In5AlP2As4 (No. 6), Si_As (site 2 of 4), 1 in 8 by WC -> calculated ε(lowest unoccupied) − ε(highest occupied) 0.000 eV
Li2TaNbO6 (No. 148), (11-20) surface, 5.2 Å film by MACE-MPA-0+D3(BJ) (machine-learned potential) -> surface energy σ 1.1 J/m2